DFT results

MgO3Si in Imm2 by WC -> ΔEf -2.69 eV per atom [lab value: MgO3Si (I): formation enthalpy -1548.9 kJ/mol (298.15 K, HF solution calorimetry)]
BiLu2Pt2Sb in R3m by DFT-PBEsol -> theoretical bandgap 0.00 eV
cubic BP, Ge-on-P substitution (Ge(P)), 1 in every 27 substituted by DFT (LDA) (remark: doubtful: it includes the strain energy of another functional's geometry) -> ΔE_sub 2.29 eV
wurtzite InP(10-10) surface, 3.6 Å slab by DFT-PBE -> valence band maximum below the vacuum level 5.32 eV [lab value: InP (F-43m): ionisation energy 5.75 eV]
GeNi2O4 in Fd-3m by DFT-PBEsol (remark: doubtful) -> ΔEf -0.96 eV per atom
Ag3Sn, (100) thin film, thickness ~7 Å, Cu replacing the outermost Ag atoms by DFT-PBEsol (remark: doubtful) -> near-Fermi-level density of states (DOS, window half-width ≈ 0.2 eV) 0.403 states/eV per atom
ordered GaTe0.5Se0.5 in R3m, 2D form, 2-layer slab by revPBE+D3(BJ) -> effective mass of electrons 0.15 m_0
Co2Ge2La(101) surface in I4/mmm, 11.4 Å slab by DFT-PBE -> surface energy 1.38 J m-2
CNbTaTe in Imm2 by DFT-PBE -> ΔEf 0.00 eV per atom
HfNbO4(010) surface in Pmmn, 3.6 Å slab by DFT-r2SCAN -> surface energy 0.94 J m-2
corundum-type In2O3(0001) surface, 7.4 Å slab by PBE+D3(BJ) (remark: doubtful: it includes the strain energy of another functional's geometry) -> surface energy 1.28 J m-2
AlN, Sn-on-Al substitution (Sn(Al)), 1 in every 24 substituted by vdW-DF-cx -> M_tot per cell 0.926 μB, largest local spin magnetic moment μ_spin 0.215 μB
C2NbSi in P3m1, Ta-on-Nb substitution (Ta(Nb)) (site 2 of 2), 1 in every 8 substituted by PET-OMat-S (machine-learned potential) -> ΔE_sub -0.26 eV
Mo2S8TaW in P-6m2, neutral S on the Mo site (S(Mo)), calculated in a cell of 36 atoms by PBE+D3(BJ) -> mean radial shift ⟨Δr⟩ of the defect's first neighbours (negative if inward) 0.085 Å, maximum host-atom displacement Δr_max 0.160 Å
Ti3Ta3Al2C4 in P3m1, neutral Al vacancy (next to 6 Al and 6 Ti), 48-atom cell by DFT-r2SCAN -> mean radial shift ⟨Δr⟩ of the defect's first neighbours (negative if inward) -0.005 Å, maximum host-atom displacement Δr_max 0.077 Å
AgAl3, (11-20) thin film, thickness ~10 Å, Mg replacing the outermost Ag atoms by DFT-PBEsol -> average nearest-neighbour interatomic distance 2.745 Å, distance between the outermost atomic planes 8.940 Å, shortest interatomic distance between a substituted site and the remainder of the film 2.805 Å